When a LuHOSe(100) slab [P2₁/m] (10.1 Å thick film) is calculated with DFT-HSE06, the ionization potential (IP) is 5.72 eV.